{"compound": "La2GeSi2", "space_group": "Cmcm", "method": "r2SCAN meta-GGA", "magnetisation [T]": 0.040, "spin polarisation at Fermi level [%]": -29}
{"compound": "monoclinic barium manganese iron fluoride Ba7MnFe6F34", "space_group": "C2/m", "method": "r2SCAN+U", "magnetisation [T]": 0.079}